AgTe2Se (I4/mmm) (uniaxially strained by -1.5% along [001]) was studied in SevenNet-l3i5 (machine-learned potential), where its strain energy per atom equals 1.764 meV atom⁻¹ and its σ (uniaxial, tension positive) equals -1.430 GPa. intermetallic LaYPt4Ga4 (P4mm) was studied in PBEsol, where its cell volume per atom equals 18.5 Å³/atom.